DFT results

gaseous SiH2(SiMe3), name: dihydrido(trimethylsilyl)silicon
functional: binary-encounter-Bethe (BEB) theory on Hartree-Fock orbitals with an ωB97M-V threshold
remark: not checked against measurements
total electron-impact ionization cross section at 50 eV: 15.9 Å²
total electron-impact ionization cross section at 70 eV: 16.3 Å²
total electron-impact ionization cross section at 100 eV: 15.4 Å²
total electron-impact ionization cross section at 200 eV: 11.7 Å²
total electron-impact ionization cross section at 500 eV: 6.64 Å²
total electron-impact ionization cross section at 1000 eV: 3.97 Å²

gas-phase ligand-exchange intermediate (reactants Ti(CH3)Cl3 + BH3, products TiH(CH3)Cl2 + BH2Cl), total spin 0, having both the existing and the new bonds
functional: ωB97X-D3(BJ)
entropy at 298 K and 1 bar relative to the separated reactants: -152.4 J/(mol K)
Ti-B distance (additional bond between the two reactants): 2.25 Å
Ti-B Mayer bond order (additional bond between the two reactants): 0.43
Ti-H distance (additional bond between the two reactants): 2.01 Å
Ti-H Mayer bond order (additional bond between the two reactants): 0.24
total Hirshfeld charge on the first reactant's atoms: 0.10 e

free-standing α-Ga2O3(11-20) slab (corundum, R-3c) with 6 cation layers, Miller indices referred to a 5.0 × 5.0 × 13.4 Å cell, 4 H2O adsorbed per 39 Å² surface cell on each side
functional: r2SCAN+rVV10
remark: not checked against measurements; some molecules are loosely bound and turn easily; sensitive to the arrangement of H
mean bond length in cation layer 1 (counted from the face with the higher vacuum level): 1.971 Å
mean bond length in cation layer 2 (counted from the face with the higher vacuum level): 1.983 Å
mean bond length in cation layer 3 (counted from the face with the higher vacuum level): 1.983 Å
mean bond length in cation layer 4 (counted from the face with the higher vacuum level): 1.983 Å
mean bond length in cation layer 5 (counted from the face with the higher vacuum level): 1.983 Å
mean bond length in cation layer 6 (counted from the face with the higher vacuum level): 1.971 Å

decomposition of adsorbed Mo(CO)(NO) to adsorbed Mo(CO) and adsorbed NO on the Mo(110) surface
functional: rev-vdW-DF2
remark: this method missed its lab check; the saddle has no imaginary mode on a rigid slab; an earlier saddle may be higher
activation barrier from the adsorbed reactant: 0.75 eV

hydrogenated amorphous silicon carbide (SiC:H) with 42% H (modelled as Si40C44H60), reaction Si-CH3 + HF → Si-F + CH4 of one molecule with one Si-CH3 bond, at one 1.88 Å bond picked as typical, with the attacked Si bonded to 4 C, and the leaving C to 3 H and 1 Si at angles of 106°, 108° and 120° to the bond, with the molecule beside it, before it reacts
functional: r2SCAN+rVV10
remark: the glass is a bond-switching model
Bader charge of the attacked Si: 2.78 e
Bader charge of the leaving C: -0.72 e
Bader charge of the molecule's F: -0.78 e
Bader charge of the transferred H: 0.71 e

OH adsorbate on 4H-SiC(0001) with a complete Si–H termination layer, coverage 1.02 per nm², reacted: OH2 (with H from the surface, unbound)
functional: r2SCAN+rVV10
remark: not checked against measurements; other products may be lower
reactive adsorption energy from the gas (negative if exothermic): -1.48 eV

copper (Cu) in Fm-3m, cubic, pair of substitutional tungsten (replacing copper) and interstitial oxygen atoms, 108-site cell, d_pair = 3.11 Å, 3 host neighbors in common, CN(O–Cu) = 6
functional: r2SCAN
change in the relaxation volume on pairing: -0.4 Å³
largest displacement of a host atom: 0.22 Å
Bader charge of W: 0.55 e
shortest W-Cu distance: 2.54 Å
displacement of W off the lattice site: 0.06 Å
Bader charge of O: -1.13 e

coherent epitaxial film of Al0.25Ga0.75N on the (0001) surface of GaN, Ga atom (bonded to 4 N at 1.93 to 1.95 Å; 2.4 Å from the defect's centre; 6.1 Å into the GaN from the interface at the Ga face (0001) of GaN) at interstitial H (charge +1; 5.4 Å into the GaN from the interface at the N face (000-1) of GaN) in a stack
functional: r2SCAN ΔSCF on HSE06 geometries
remark: atoms' shifts narrowly missed their lab check; one small model of the interface; the alloy is an ordered stand-in
core-level Ga 2p binding-energy shift (relative to the same atom without the defect): 0.39 eV

NH3 adsorbed on AlN(0001), with NH2 on three in four of the top Al atoms and NH3 on the rest, non-dissociative adsorption, θ = 1.00 nm⁻²
functional: r2SCAN+rVV10
remark: not checked against measurements; the slab has an unscreened polarization field
adsorption energy (negative if bound): -0.26 eV

gas-phase dissociative ionization e⁻ + TaEtCl4 → TaCl4 + C2H5⁺ + 2 e⁻
functional: r2SCAN-D4//ωB97X-D3(BJ)
remark: not checked against measurements
thermochemical threshold energy at 0 K: 10.40 eV

aqueous Ge-Si scission with HF as the etching species (Ge(SiH3)3-SiH3 cluster for SiGe), 3 additional explicit water molecules, 1 M etchant, direct pathway without adduct formation
functional: r2SCAN-D4/SMD//B3LYP-D4
remark: this method missed its lab check; ωB97M-V's barriers for Ge and SiGe are far above those from measured etch rates
Gibbs energy barrier at 25 °C (largest rise from the reactants or any minimum reached first): 198.5 kJ/mol
log10 of the Eyring rate per bond in s⁻¹ (25 °C, 1 mol/L of etchant): -22.0

single Mg-for-Ni substitution 0.5 Å under the mixed Ni–Si termination of NiSi(111), lattice parameters b < a < c
functional: r2SCAN+rVV10 on rescaled rev-vdW-DF2 geometries
remark: the same calculation in rev-vdW-DF2 missed its lab check on pure metals; a host atom moved far off its site
substitution energy (Mg taken from solid Mg, Ni returned to ferromagnetic solid Ni): 0.24 eV
segregation energy (from the like site 4.0 Å deep, negative if this site is favored): -2.46 eV